Computed values

| Crystal | Symmetry | System | Theory | Remark | Result |
|---|---|---|---|---|---|
| Y3Zn2CdIn6 | C2/m | -1% uniaxial strain along [010] | DFT-PBEsol | - | wavenumber of the lowest-lying optical phonon at the Brillouin zone centre (negative if imaginary) 44.03 1/cm |
| GaAlIn2N4 | Pc | - | DFT-r2SCAN | - | total (electronic + ionic) dielectric constant 11 |
| tetragonal AgCuCdSnTe₄ | I4̄, tetragonal | - | MACE-MPA-0 (machine-learned potential) | - | wavenumber of the lowest-lying optical phonon at the Brillouin zone centre (negative if imaginary) 35.82 1/cm |
| Zn4SSeTe2 | P3m1 | - | Stillinger-Weber (force field) | - | bulk modulus B0 86 GPa |
| tetragonal WNbGeSi₃ | P4/mmm, tetragonal | - | PET-OMAD-S (machine-learned potential) | - | Voigt–Reuss–Hill shear modulus 131.2 GPa; polycrystalline Young's modulus (Hill) 316.7 GPa; elastic constant C11 302.2 GPa; elastic constant C12 125.3 GPa; elastic constant C13 96.15 GPa; elastic constant C33 383.1 GPa |
| monoclinic SrGaTaSe₅ | C2/c, monoclinic | - | DFT-HSE06 | doubtful: it includes the strain energy of another functional's geometry | formation energy from the elements -1.0 eV/atom |
| Pd2Cu2Zn | I4/mmm | - | DFT-PBEsol | - | V/N 13 Å³/atom |
| tetragonal Mg₂ScCu₃ | P4/mmm, tetragonal | - | SG4 | without LO-TO splitting | highest-frequency Γ mode without LO–TO splitting 269 1/cm |
| In3P2Sb | I-4m2 | - | r²SCAN+D3(BJ) | - | electron band mass 0.03 mₑ |
| orthorhombic PtNi₅ | Cmmm, orthorhombic | in the CoNi₅ lattice | PET-OMat-S (machine-learned potential) | without LO-TO splitting | highest-frequency Γ mode without LO–TO splitting 318 1/cm |
| rhombohedral PdAu₂Sn₄ | R3̄m, rhombohedral | +2% uniaxial strain parallel to [0001] | DFT-PBEsol | - | wavenumber of the lowest-lying optical phonon at the Brillouin zone centre (negative if imaginary) 27.87 1/cm |
| monoclinic CaMg₃Se₄ | Cm, monoclinic | under 1 GPa | DFT-PBEsol | - | total (electronic + ionic) dielectric constant 11 |